Simulation summary

Compound; Symmetry; System; Method; Result
ZrCo2Si2; I4/mmm; neutral Zr vacancy, Zr-rich; r2SCAN; "unrelaxed formation energy 4.55 eV; change of net moment 0.0 μB"
ZnTa2(P2O7)3; P2_1/c; neutral point defect Vac_O, 4e site (0.14, 0.5, 0.4), under O-rich conditions; r2SCAN; "unrelaxed formation energy 4.27 eV; change of net moment 0.0 μB"
ordered Mg0.25Zn0.75Se; I-42m; neutral point defect Vac_Mg, magnesium chemical potential at its upper limit; r2SCAN; "unrelaxed formation energy 5.40 eV; change of net moment 0.0 μB"
CuBS2; I-42d; neutral point defect Vac_B, boron chemical potential at its upper limit; r2SCAN; unrelaxed formation energy 2.67 eV
Y3WB7; Cmcm; neutral point defect Vac_W, tungsten chemical potential at its upper limit; r2SCAN; unrelaxed formation energy 5.01 eV
HfGeTe; P4/nmm; neutral point defect Vac_Hf, hafnium chemical potential at its upper limit; r2SCAN; unrelaxed formation energy 3.92 eV
pyrite-type RuO2; -; neutral point defect Vac_Ru, ruthenium chemical potential at its upper limit; r2SCAN; "unrelaxed formation energy 6.37 eV; change of net moment 0.9 μB"
BaTa2O6; P-31m; neutral point defect Vac_Ta, tantalum chemical potential at its upper limit; r2SCAN; "unrelaxed formation energy 18.78 eV; change of net moment 1 μB"